First-principles data

Formula & Case & Theory & Remark & Result \\
\hline
one Ar atom on free-standing monolayer 1H-WS2 with two S vacancies, one in each face and as close as they can be & - & RPBE-D3(0) on r²SCAN+rVV10 geometries & r2SCAN+rVV10 missed its lab check on the few such cases measured & physisorption energy (negative if bound) -0.155 eV \\
gaseous AlH2(SiMe3) & name: dihydrido(trimethylsilyl)aluminium & ωB97M-V//ωB97X-D3(BJ) & - & Si 3p AO contribution to the ionized MO (vertical ionization) 33 %; Al 3p AO contribution to the ionized MO (vertical ionization) 24 %; H 1s AO contribution to the ionized MO (vertical ionization) 21 %; C 2p AO contribution to the ionized MO (vertical ionization) 12 %; proportion of the orbital losing an electron on vertical ionization that is not described by the free atoms' occupied shells 5 %; rms radius of the hole orbital for vertical ionization 2.1 Å \\
an extra Mo atom in amorphous Al2O3 & charge +1, Fermi level at mid-gap, mean over cells' lowest sites & r2SCAN & not checked against measurements; a learned potential made the glass; the glass settled further in some cells & solution energy referenced to bulk Mo 3.75 eV; solution energy relative to an isolated Mo atom -1.86 eV \\
SiMe3Cl adsorbed on bare Ta(110) & coverage 0.81 per nm², intact & rev-vdW-DF2 & the same calculation in r2SCAN+rVV10 missed its lab check; at best metastable, as a reacted form is lower in r2SCAN+rVV10 & E$_{slab}$+ads − E$_{slab}$ − E$_{ads}$,free -0.65 eV \\
amorphous InGaZnO$_{4}$ with one added water molecule (intact or forming two hydroxyl groups) & - & HISS & a learned potential made the glass; not checked against measurements, and a related check on crystals missed & standard deviation over sites beside voids of the energy as two hydroxyls less that as the whole molecule 0.29 eV \\
the gas-phase dissociative ionization e⁻ + MoPhCl5 → MoPhCl4⁺ (rearranged) + Cl + 2 e⁻ & - & PBE0-D3(BJ)//ωB97X-D3(BJ) & not checked against measurements & reaction threshold energy from thermochemistry at 0 K 8.80 eV \\
freestanding (210)-oriented film of rocksalt MgO (Fm-3m, 16 cation layers thick) & bare surfaces & r²SCAN+rVV10 & not checked against measurements & d_1,2 (cation layers numbered from the surface, mean of both surfaces) 0.955 Å; d_2,3 (cation layers numbered from the surface, mean of both surfaces) 0.731 Å; d_3,4 (cation layers numbered from the surface, mean of both surfaces) 1.083 Å; d_4,5 (cation layers numbered from the surface, mean of both surfaces) 0.909 Å; d_5,6 (cation layers numbered from the surface, mean of both surfaces) 0.929 Å; d_6,7 (cation layers numbered from the surface, mean of both surfaces) 0.942 Å \\
Ge-N bond breaking by aqueous HCl etchant on surface-oxidized Ge nitride (surface cluster model Ge(OH)$_{3}$-NH$_{2}$) & microsolvated by 3 additional H2O, c(preassociated etchant) = 1 mol/L, associative path & PBE0-D3(BJ)/SMD//B3LYP-D4 & this method missed its lab check & ΔG$_{RC}$ relative to isolated reactants (T = 25 °C) -33.6 kJ/mol; Gibbs free energy of the first transition state (Ge-Cl bond formation) relative to the separated reactants at 25 °C -18.2 kJ/mol; G$_{rel}$ of the intermediate (adduct, 25 °C, separated reactants as reference) -36.8 kJ/mol; Gibbs energy at 25 °C of the second transition state, where the germanium–nitrogen bond breaks, referenced to infinitely separated reactants -2.7 kJ/mol; Gibbs free energy change from the separated reactants to the product complex at 25 °C -45.0 kJ/mol \\